Computed values

β-Si<sub>3</sub>N<sub>4</sub>(0001) with a mixed termination of 6.0 NH<sub>2</sub> nm⁻² and 6.0 NH nm⁻², etch step (*N)2(*NH)Si(OH) + H2O(g) + H2O(g) → (*N)(*NH)Si(OH)2 + *NH + H2O(g) (H2O breaking the Si-N back bond (to *N), with a second H2O as the proton's relay), cell area 1.50 nm²
functional: HSE06-D3(BJ)//r2SCAN+rVV10 with a ωB97M-V cluster correction
remark: not checked against measurements
energy change on co-adsorbing the two unreacted molecules (negative means bound): -1.00 eV
reaction energy from separated reactants to separated products: 0.96 eV
ΔE<sub>rxn</sub> from isolated reactants to adsorbed products (before desorption): 0.64 eV

SiO<sub>2</sub>(101) surface in the α-cristobalite phase with a silanol number of 4.9 OH/nm² (single silanols), etch step (*O)3SiCl + HCl(g) + H2O(g) → (*O)2SiCl2 + *OH + H2O(g) (HCl breaking the Si-O back bond, with H2O as the proton's relay), cell area 1.63 nm²
functional: rev-vdW-DF2//r2SCAN+rVV10
remark: not checked against measurements; a proton is already shared or passed in the adsorbed state
energy change on co-adsorbing the two unreacted molecules (negative means bound): -1.29 eV

hydrogen-passivated Si(100)-2×1 surface with one hydrogen atom on each dimer atom, etch step (*Si)2(*SiH)SiF + HF(g) + H2O(g) → (*Si)2SiF2 + *SiH2 + H2O(g) (HF breaking the Si-Si dimer bond, with H2O as the proton's relay; doped with As; As in place of a subsurface Si, two bonds from the site), cell area 1.18 nm²
functional: RPBE//r2SCAN+rVV10
remark: not checked against measurements; a state is metallic, and so sensitive to the k-mesh
energy change on co-adsorbing the two unreacted molecules (negative means bound): -0.30 eV